Simulation summary

Compound	System	Functional	Remark	Result
α-cristobalite SiO2(101) with 2.4 OSiMe3 and 2.4 OH per nm²	O atom (in O4Ru; bonded to Ru; accepting an H bond from O; one of 2 alike) of reacted RuO4 (turned into CH3O4Ru (with CH3 from the slab, on Si)), coverage 0.61 per nm²	PBEsol ΔSCF on r2SCAN+rVV10 geometries	its lab check passed, but had no case like this; one of several forms of this termination; other products may be lower; less sure, as electrons probably drifted into a level that the hole pulls down	core-level O 1s binding energy (from the vacuum level of the adsorbate-free surface, calibrated to one measured line) 536.91 eV; core-level O 1s binding-energy shift (relative to the substrate's own line) -0.31 eV
pristine surface of amorphous Al2O3	surface O atom (bonded to H and 2 Al; level with the adsorbate-free surface's top heavy atom) beside reacted HCl (split into Cl (on Al) and H (on O)), adsorbate coverage of 0.90 per nm²	r2SCAN ΔSCF on r2SCAN+rVV10 geometries	its lab check passed, but had no case like this; one small patch, and a learned potential made the glass; other products may be lower	core-level O 1s binding energy (from the vacuum level of the adsorbate-free surface, calibrated to one measured line) 539.03 eV; core-level O 1s binding-energy shift (relative to the substrate's own line) 2.16 eV; initial-state part of the O 1s shift (relative to the substrate's own line) 1.25 eV; final-state (screening) part of the O 1s shift (relative to the substrate's own line) 0.91 eV
hydroxylated (-111) surface of monoclinic HfO2 with 2.3 terminal and 2.3 bridging OH groups per nm²	surface O atom (bonded to Mo of the adsorbate; accepting an H bond from O; 0.8 Å above the adsorbate-free surface's top heavy atom) beside the adsorbed product of the step O-H* + MoCl5 → O-MoCl4* + HCl, adsorbate coverage of 0.76 per nm²	PBEsol ΔSCF on r2SCAN+rVV10 geometries	its lab check passed, but had no case like this; the product may have lower forms	core-level O 1s binding energy (from the vacuum level of the adsorbate-free surface, calibrated to one measured line) 536.41 eV; core-level O 1s binding-energy shift (relative to the substrate's own line) 1.07 eV
bare m-ZrO2(-111) surface	O atom (in OH; bonded to H, and to Zr of the surface; accepting an H bond from O) of reacted H2O (split into OH (on Zr) and H (on O)), adsorbate coverage of 0.75 per nm²	PBEsol ΔSCF on r2SCAN+rVV10 geometries	its lab check passed, but had no case like this; other products may be lower	core-level O 1s binding energy (from the vacuum level of the adsorbate-free surface, calibrated to one measured line) 535.96 eV; core-level O 1s binding-energy shift (relative to the substrate's own line) 0.63 eV
pristine tantalum (110) substrate	O atom (in OH; bonded to H, and to 3 Ta of the surface) of reacted H2O (split into OH (on Ta) and H (on Ta)), adsorbate coverage of 0.81 per nm²	PBEsol ΔSCF on r2SCAN+rVV10 geometries	other products may be lower	core-level O 1s binding energy (from the Fermi level, calibrated to one measured line) 532.84 eV
am-InGaZnO4 with a surface OH concentration of 6.9 per nm²	-	HSE06 ΔSCF on r2SCAN+rVV10 geometries	its lab check passed, but had no case like this; one small patch, and a learned potential made the glass; the surface is metastable, as it has a lower form	core-level O 1s binding energy (interior line, about 5 Å deep, from the vacuum level, calibrated to one measured line) 534.54 eV
pristine p(2×2)-reconstructed Si(100) with buckled dimers	O atom (bonded to H and Si, and to Si of the surface) of intact adsorbed SiMe3(OH), adsorbate coverage of 0.85 per nm²	HSE06 ΔSCF on r2SCAN+rVV10 geometries	its lab check passed, but had no case like this; at best metastable, as a reacted form is lower	core-level O 1s binding energy (from the vacuum level of the adsorbate-free surface, calibrated to one measured line) 539.01 eV
Ru(0001) slab with an ordered (2×2) overlayer of O adatoms in threefold hcp positions (¼ monolayer)	O atom (bonded to C, and to Ru of the surface) of intact adsorbed acetic acid, adsorbate coverage of 0.99 per nm²	r2SCAN ΔSCF on r2SCAN+rVV10 geometries	-	core-level O 1s binding energy (from the Fermi level, calibrated to one measured line) 532.13 eV
MIM capacitor with TiN(001) electrodes, amorphous HfO2 and amorphous SiO2 dielectrics and 1.7 added O per nm²	O atom (bonded to 4 Hf at 2.08 to 2.49 Å; 3.6 Å from the defect's centre; 4.1 Å into the amorphous HfO2 from the electrode's outer plane) at interstitial N (2.1 Å into the amorphous HfO2 from the electrode's outer plane) in a stack	PBEsol ΔSCF on r2SCAN geometries	atoms' shifts narrowly missed their lab check; one small model of the interface; includes a wider rearrangement of the stack; the oxide's binding energies are probably too high	core-level O 1s binding energy (from the Fermi level, calibrated to one measured line) 530.91 eV
gaseous pentaethoxotantalum (Ta(OEt)5)	O atom (bonded to C and Ta; one of 5 alike), isolated molecule	PBEsol ΔSCF on r2SCAN+rVV10 geometries	its lab check passed, but lacked some of these elements	core-level O 1s binding energy (from the vacuum level, calibrated to one measured line) 536.79 eV; core-level O 1s binding-energy shift (relative to O bonded to 2 H in gaseous H2O) -3.11 eV
Mo(110) surface with a 1/2 ML (2×1) oxygen overlayer in threefold sites	surface O atom (bonded to 3 Mo, and to Hf of the adsorbate; 0.2 Å above the adsorbate-free surface's top heavy atom; one of 2 alike) beside intact adsorbed HfCp(NMe2)3, adsorbate coverage of 0.89 per nm²	RPBE ΔSCF on r2SCAN+rVV10 geometries	its lab check passed, but had no case like this; at best metastable, as a reacted form is lower	core-level O 1s binding energy (from the Fermi level, calibrated to one measured line) 530.44 eV
clean (001) face of TiSi2 in the C54 structure	O atom (bonded to C, and to Si and Ti of the surface) of intact adsorbed acetic acid, adsorbate coverage of 0.64 per nm²	r2SCAN ΔSCF on r2SCAN+rVV10 geometries	its lab check passed, but had no case like this; the thin slab distorts; the surface is metastable, as it has a lower form	core-level O 1s binding energy (from the Fermi level, calibrated to one measured line) 532.08 eV
bare Ir(111)	O atom (in CO; bonded to C; one of 2 alike) of the adsorbed product of the step W(CO)5* → W(CO)4* + CO* (earlier: W(CO)6 dissociates at its bond to CO), coverage 0.98 per nm²	PBEsol ΔSCF on r2SCAN+rVV10 geometries	its lab check passed, but had no case like this; the product may have lower forms	core-level O 1s binding energy (from the Fermi level, calibrated to one measured line) 532.12 eV